Calculated properties

## Ni₂₀Fe₃B₆ [Fm3̄m], neutral oxygen at an interstitial site (Oᵢ), 29 atoms per supercell, pure elements as reference
optB86b-vdW results
remark: doubtful: it includes the strain energy of another functional's geometry
formation energy: 2.08 eV

## Ir₂ZnSe₄ [I4₁/amd], phosphorus substitutional on selenium (PSe), 1 out of 16
OFR2 results
energy of substitution: 0.41 eV